Computed values

[HSE06 on r2SCAN geometries] low-density amorphous InGaZnO4 (5.24 g/cm³), O atom (neighbours Ga at 1.84 Å (which has 4 O), Zn at 1.85 Å (3 O), Zn at 1.90 Å (3 O); 2.82 Å from the defect) at an O vacancy (charge 0; the missing O was bonded to 1 In and 3 Zn; nearest metals Zn at 1.8 Å, In at 1.9 Å, Zn at 2.3 Å and Zn at 2.7 Å) (remark: such values missed their lab check; a learned potential made the glass): C_Q(¹⁷O) = 5.64 MHz, EFG tensor asymmetry = 0.27
[LAK on r2SCAN geometries] amorphous indium gallium zinc oxide with an atomic ratio of In:Ga:Zn = 5:1:6, O atom (bonded to 4 Zn; 3.49 Å from the defect) at an O vacancy (charge 0; the missing O was bonded to 2 In and 2 Zn; nearest metals Zn at 2.1 Å, In at 2.3 Å, Zn at 2.3 Å, In at 2.5 Å and Zn at 2.9 Å) (remark: such values missed their lab check; a learned potential made the glass; it may ionize in a larger cell): C_Q(¹⁷O) = -3.29 MHz
[DFT-r2SCAN] indium gallium oxide (amorphous, 2 In per 1 Ga), O atom (bonded to 3 In and 1 Ga; 2.02 Å from the defect) at interstitial H (charge -1; as a hydroxyl; nearest metals Ga at 2.3 Å, In at 2.6 Å, Ga at 2.7 Å, In at 3.0 Å and Ga at 3.5 Å) (remark: such values missed their lab check; a learned potential made the glass; it may ionize in a larger cell; metals trap two of the electrons, and in HSE06 such forms are almost never as stable as charge +1; includes a lasting rearrangement of the glass): C_Q(¹⁷O) = -4.12 MHz, EFG tensor asymmetry = 0.35
[HSE06 on r2SCAN geometries] amorphous indium gallium zinc oxide with an atomic ratio of In:Ga:Zn = 4:1:1, O atom (bonded to 4 In; to 3 In and 1 Zn without the defect; 2.55 Å from the defect) at interstitial H (charge -1; as H on metal; nearest metals Zn at 1.7 Å, In at 2.1 Å, Ga at 2.2 Å, In at 3.2 Å and In at 3.7 Å) (remark: such values missed their lab check; a learned potential made the glass; usually not the lowest form at this charge; includes a lasting rearrangement of the glass): C_Q(¹⁷O) = 3.14 MHz